| Crystal | System | Theory | Remark | 0/-1 trap level above the valence band edge of 4H-SiC [eV] |
|---|---|---|---|---|
| Si vacancy with 2 N in place of 2 C beside it near the interface of nitrided SiO2 on the polar faces of 4H-SiC | interface 1, nitrided SiO2 against the Si face ((0001)) of 4H-SiC, 3.2 Å into the 4H-SiC | TASK | one site in one model; a broken-symmetry spin state; the same calculation in HSE06 missed its lab check | 1.10 |